Computed values

According to DFT-r2SCAN, interstitial oxygen (O(i)) diffusion in rhenium (P63/mmc, No. 194) (remark: this method missed its lab check on diffusivities; reaching this path from the most stable site may cost more) has a migration barrier for diffusion along [001] (without zero-point energy) of 1.24 eV and a migration barrier for diffusion along [001] (with zero-point energy) of 1.20 eV.